LDA gives Al3PBi2 [P4/mmm] (remark: doubtful: it includes the strain energy of another functional's geometry) a formation energy of 0.14 eV per atom.
r2SCAN gives Ba₂AgAu₄Sb₃ [P-4m2, tetragonal] (+2.25% [110] uniaxial strain, lateral dimensions fixed) a mean distance to the nearest neighbour of 2.950 Å, a shortest distance from Ag to its first shell of neighbours of 2.806 Å and a longest distance from Ag to its first shell of neighbours of 2.806 Å.